compound & system & method & remark & result \\
\hline
the gas-phase ligand exchange SiH2(CH2CH3)(N(CH3)2) + Zn(C2H5)2 → SiH(CH2CH3)2(N(CH3)2) + ZnH(C2H5) & - & CCSD(T)//ωB97X-D3(BJ) & not checked against measurements & enthalpy of reaction at 298 K -20.8 kJ/mol \\
gas-phase conversion of Mo(CH$_{2}$CHCH$_{2}$)$_{4}$ to Mo(CH$_{2}$CHCH$_{2}$)$_{3}$(NH$_{2}$NH) via protonolysis by N$_{2}$H$_{4}$ with release of CH$_{3}$CHCH$_{2}$ & - & PBE0-D3(BJ)//ωB97X-D3(BJ) & the same calculation in ωB97M-V missed its lab check on transition metals' reaction enthalpies & enthalpy of reaction at 298 K -45.5 kJ/mol \\
the gas-phase protolysis WHBr4 + H2 → WH2Br3 + HBr & - & ωB97M-V//ωB97X-D3(BJ) & this method missed its lab check on transition metals' reaction enthalpies; strong spin-orbit coupling is left out & enthalpy of reaction at 298 K 62.4 kJ/mol; Gibbs free energy of reaction at 100 °C and 1 bar 46.2 kJ/mol; Gibbs free energy of reaction at 200 °C and 1 bar 41.7 kJ/mol; Gibbs free energy of reaction at 300 °C and 1 bar 37.2 kJ/mol; Gibbs free energy of reaction at 400 °C and 1 bar 32.8 kJ/mol \\
the gas-phase insertion MoBr4 + SiF2 → Mo(SiBrF2)Br3 & - & ωB97M-V//ωB97X-D3(BJ) & this method missed its lab check on transition metals' reaction enthalpies & enthalpy of reaction at 298 K -131.6 kJ/mol; Gibbs free energy of reaction at 100 °C and 1 bar -71.7 kJ/mol; Gibbs free energy of reaction at 200 °C and 1 bar -55.1 kJ/mol; Gibbs free energy of reaction at 300 °C and 1 bar -38.5 kJ/mol; Gibbs free energy of reaction at 400 °C and 1 bar -22.0 kJ/mol \\
gas-phase HBr activation by Ru(CO)$_{3}$ through oxidative addition to yield RuHBr(CO)$_{3}$ & - & PW6B95-D3(BJ)//ωB97X-D3(BJ) & the same calculation in ωB97M-V missed its lab check on transition metals' reaction enthalpies & enthalpy of reaction at 298 K -218.1 kJ/mol \\
gas-phase HBr activation by Pt(CH$_{3}$)$_{2}$(CO) through oxidative addition to yield PtH(CH$_{3}$)$_{2}$Br(CO) & - & r2SCAN-D4//ωB97X-D3(BJ) & the same calculation in ωB97M-V missed its lab check on transition metals' reaction enthalpies; a species has a lower, rearranged form & enthalpy of reaction at 298 K -71.4 kJ/mol \\
gas-phase conversion of GeH$_{4}$ to GeH$_{3}$OC(CH$_{3}$)(O) via protonolysis by CH$_{3}$C(O)OH with release of H$_{2}$ & - & r2SCAN-D4//ωB97X-D3(BJ) & - & enthalpy of reaction at 298 K -26.4 kJ/mol \\
gas-phase conversion of PtHCl(CO)$_{2}$ to PtH$_{2}$(CO)$_{2}$ via protonolysis by H$_{2}$ with release of HCl & - & r2SCAN-D4//ωB97X-D3(BJ) & the same calculation in ωB97M-V missed its lab check on transition metals' reaction enthalpies & enthalpy of reaction at 298 K 36.9 kJ/mol \\
gas-phase ligand exchange Sn(N(CH3)2)4 + Zn(C2H5)2 → Sn(N(CH3)2)3(C2H5) + Zn(N(CH3)2)(C2H5) & - & r2SCAN-D4//ωB97X-D3(BJ) & not checked against measurements & enthalpy of reaction at 298 K -24.0 kJ/mol \\
the gas-phase ligand exchange WO2Cl2 + AlH(CH3)2 → WH(O)2Cl + Al(CH3)2Cl & - & PW6B95-D3(BJ)//ωB97X-D3(BJ) & not checked against measurements & enthalpy of reaction at 298 K -42.3 kJ/mol \\
gas-phase reaction of Sn(N(CH$_{3}$)$_{2}$)4 with OH to form Sn(CH$_{3}$NCH$_{2}$)(N(CH$_{3}$)$_{2}$)3 and H$_{2}$O & - & ωB97M-V//ωB97X-D3(BJ) & - & enthalpy of reaction at 298 K -115.5 kJ/mol; Gibbs free energy of reaction at 100 °C and 1 bar -126.9 kJ/mol; Gibbs free energy of reaction at 200 °C and 1 bar -130.2 kJ/mol; Gibbs free energy of reaction at 300 °C and 1 bar -133.6 kJ/mol; Gibbs free energy of reaction at 400 °C and 1 bar -137.0 kJ/mol \\
gas-phase SiH$_{2}$Cl$_{2}$ activation by Pt(CH$_{3}$)$_{2}$(CO) through oxidative addition to yield PtH(SiHCl$_{2}$)(CH$_{3}$)$_{2}$(CO) & - & PW6B95-D3(BJ)//ωB97X-D3(BJ) & the same calculation in ωB97M-V missed its lab check on transition metals' reaction enthalpies; the bond is only partly broken in the product & enthalpy of reaction at 298 K -80.3 kJ/mol \\
protolytic elimination of HCl from RuCl4 + N2H4 to form Ru(NH2NH)Cl3 in the gas phase & - & PBE0-D3(BJ)//ωB97X-D3(BJ) & the same calculation in ωB97M-V missed its lab check on transition metals' reaction enthalpies; a ground state's spin is unsure & enthalpy of reaction at 298 K -68.8 kJ/mol \\
gas-phase reaction WF6 + Si(NH2)(OSiH3)3 → W(NH2)F5 + SiF(OSiH3)3 & second reactant: a molecular model of an amino group on oxide; surface modeled: silicon oxynitride & PBE0-D3(BJ)//ωB97X-D3(BJ) & not checked against measurements & enthalpy of reaction at 298 K -36.2 kJ/mol \\
the gas-phase reaction HfCpCl3 + B(OH)(OSiH3)2 → Hf(OB(OSiH3)2)Cl3 + CpH & second reactant: a molecular model of boron's hydroxyl; surface modeled: silica & r2SCAN-D4//ωB97X-D3(BJ) & not checked against measurements; the new group bends back onto the metal, which a surface may not allow & enthalpy of reaction at 298 K 13.3 kJ/mol \\
the gas-phase addition Nb((CH3)3CN)(N(CH3)2)3 + BCl3 → Nb(BCl2NC(CH3)3)(N(CH3)2)3Cl & - & PBE0-D3(BJ)//ωB97X-D3(BJ) & not checked against measurements; a species has a lower, rearranged form & enthalpy of reaction at 298 K -145.3 kJ/mol \\
gas-phase conversion of Ta(CH$_{3}$O)$_{2}$Br$_{3}$ to Ta(CH$_{3}$O)$_{3}$Br$_{2}$ via protonolysis by CH$_{3}$OH with release of HBr & - & PW6B95-D3(BJ)//ωB97X-D3(BJ) & the same calculation in ωB97M-V missed its lab check on transition metals' reaction enthalpies & enthalpy of reaction at 298 K -4.3 kJ/mol \\
protonolysis channel of the gas-phase TiCl$_{4}$ + CH$_{3}$C(O)OH reaction leading to Ti(CH$_{3}$C(O)O)Cl$_{3}$ + HCl & - & PW6B95-D3(BJ)//ωB97X-D3(BJ) & the same calculation in ωB97M-V missed its lab check on transition metals' reaction enthalpies & enthalpy of reaction at 298 K 6.8 kJ/mol \\
gas-phase protolysis Hf(N(CH3)2)4 + (CH3)2NNH2 → Hf(CH3N(CH3)NH)(N(CH3)2)3 + HN(CH3)2 & - & PW6B95-D3(BJ)//ωB97X-D3(BJ) & the same calculation in ωB97M-V missed its lab check on transition metals' reaction enthalpies & enthalpy of reaction at 298 K -38.7 kJ/mol \\
gas-phase protolysis Co(tmeda)Cl2 + (CH3)3CNH2 → Co((CH3)3CNH)(tmeda)Cl + HCl & tmeda: tetramethylethylenediamine & ωB97M-V//ωB97X-D3(BJ) & this method missed its lab check on transition metals' reaction enthalpies & enthalpy of reaction at 298 K 128.8 kJ/mol; Gibbs free energy of reaction at 100 °C and 1 bar 141.1 kJ/mol; Gibbs free energy of reaction at 200 °C and 1 bar 145.0 kJ/mol; Gibbs free energy of reaction at 300 °C and 1 bar 148.8 kJ/mol; Gibbs free energy of reaction at 400 °C and 1 bar 152.6 kJ/mol \\